First-principles data

- regular O atom near the interface of amorphous Al2O3 on β-Ga2O3(-201), 5.0 Å into the amorphous Al2O3 from interface 1, total charge +1, reaction: O-H → H on another O, sought towards the channel's middle: r²SCAN + transition-state theory with a kT/h prefactor (remark: one path at one site in one model; the products have a lower arrangement; not checked against measurements) log10(k_reverse [s⁻¹]) at 125 °C, incl. ZPE 7.2, log10(k_reverse [s⁻¹]) at 400 °C, incl. ZPE 9.8
- H-terminated Si(110), loss peak (mostly the Si-H stretch of SiH bonded to Ge and two Si) in the infrared difference spectrum (after less before, reacting groups only, field normal to the surface, 20 cm-1 line width) of the step H* + H* → H2(g) (at two bonded surface atoms (Si-H and Ge-H)), 1.3 nm² cell: r²SCAN+rVV10 (remark: not checked against measurements; this method's intensities are noisy on Si and Ge, and weak ones by twofold or more; the product may have lower forms) IR intensity loss per cell (equivalent single line of the same peak height) 23 km/mol
- amorphous In-Ga-Zn-O (In:Ga:Zn = 1:1:4), O atom (neighbours Ga at 1.87 Å (which has 5 O), Zn at 2.00 Å (4 O), Zn at 2.04 Å (5 O), In at 2.32 Å (6 O)), defect-free, quenched sample 1, 1 eV broadening, energy scale calibrated to ZnO's measured peak: LAK with a full core hole on r²SCAN geometries (remark: such values missed their lab check; a learned potential made the glass) rising-edge energy at 0.25 Mb in the O K-edge absorption spectrum 531.96 eV, intensity-weighted mean energy of the O K-edge absorption (528–548 eV) 538.82 eV, O K-edge XANES peak energy (peak 1 of 4) 533.9 eV, O K-edge absorption peak energy (2nd of 4 peaks) 536.6 eV, E_peak (O K-edge absorption, peak 3 of 4) 539.9 eV, position of the 4th of 4 absorption peaks at the O K edge 543.7 eV
- CH2C* + O* → CHC* + OH* on Pt(111): rev-vdW-DF2 transition-state C–H bond length for the bond being broken 1.41 Å, transition-state H–O distance for the bond being formed 1.21 Å, magnitude of the TS imaginary frequency with the slab atoms held fixed 1329 cm⁻¹, net Bader charge of the adsorbate at the transition state -0.71 e, change in forward activation energy on including zero-point energy -0.17 eV